Calculated properties

Crystal; Space group; System; Method; Remark; Result
laurionite-type HPbOI; -; (010) face, slab thickness = 4.2 Å; r²SCAN+rVV10; -; ionisation energy 5.61 eV
Y3Ag8; -; (001) film, about 11 Å thick ({210} on the underlying cubic axes), with Cu for the outermost Ag; hybrid DFT (HSE06); -; calculated band gap E_g 0.00 eV
LiGaMn2O6; R3; neutral O vacancy (V_O) (site 1 of 2), 40-atom host supercell; hybrid DFT (HSE06); -; "calculated largest spacing between adjacent energy levels near the Fermi level 1.152 eV; calculated occupied-unoccupied gap 0.000 eV; total spin magnetic moment of the cell 26 Bohr magnetons; maximum site-projected spin moment 3.595 Bohr magnetons"
BaIrO2; Cmcm; -; mBEEF; -; D(E) averaged from about 0.4 eV below to about 0.4 eV above E_F 0.328 states/eV per atom
Hf5Te4; I4/m; -; hybrid DFT (HSE06); -; D(E) averaged from about 0.4 eV below to about 0.4 eV above E_F 0.443 states/eV per atom
Co2AgCu2; R-3m; Li dopant on an Ag site (Li_Ag), sublattice concentration 1/7; DFT (PBEsol); -; "D(E) averaged from about 0.4 eV below to about 0.4 eV above E_F 0.620 states/eV per atom; spin polarization near E_F -49.56 %; total spin magnetic moment of the cell 22.58 Bohr magnetons; maximum site-projected spin moment 1.670 Bohr magnetons"
CaIr2Ge2; I4/mmm; -; hybrid DFT (HSE06); -; D(E) averaged from about 0.4 eV below to about 0.4 eV above E_F 0.231 states/eV per atom
Ag2RuBr6; R-3; two-dimensional (2D) nanosheet, 2-layer stack; HSE06+D3(BJ); -; maximum site-projected spin moment 1.619 Bohr magnetons
WRh2Co; Ama2; (100) face, slab thickness = 8.5 Å; DFT (PBEsol); -; WF 5.31 eV
CuGaOS; P2_1/c; -; DFT (r2SCAN); -; conduction-band effective mass 0.17 mₑ
TaNbPt4Al10; Cmmm; -; BLYP; -; D(E) averaged from about 0.4 eV below to about 0.4 eV above E_F 0.410 states/eV per atom
HfNb2TiO8; Pm; Se substituting for O (site 4 of 8), 1 in 16; hybrid DFT (HSE06); doubtful: it includes the strain energy of another functional's geometry; energy of substitution 3.36 eV